the reactant complex of the gas-phase protolysis Mo(CH3O)2Cl3 + CH3OH → Mo(CH3O)3Cl2 + HCl, doublet by ωB97X-D3(BJ) -> scissile Mo–Cl bond distance 2.43 angstrom, MBO(Mo–Cl) for the bond broken during the reaction 0.86, scissile H–O bond distance 0.97 angstrom, MBO(H–O) for the bond broken during the reaction 0.91, Mo–O distance (bond formed in the reaction) 2.20 angstrom, Mo-O Mayer bond order (bond formed by the reaction) 0.37
gas-phase reaction MoOCl4 + Si(OH)3(Si(OH)3) → MoO(Si(OH)3)Cl3 + SiCl(OH)3, second reactant: a molecular model of an oxygen vacancy, which is an Si-Si bond; surface modeled: silica by ωB97X-D3(BJ) -> d(Mo-Cl) for the reacting bond of reactant 1 2.27 angstrom, Mayer bond order (MBO) of the reactive Mo–Cl bond in the first reactant 1.09, Hirshfeld charge of Mo in the first reactant 0.82 e, bond length r(Si–Si) for the reacting bond of reactant 2 2.32 angstrom, order of the reacting silicon-silicon bond in the second reactant from Mayer analysis 0.88, Hirshfeld stockholder charge on the Si atom where the second reactant reacts 0.42 e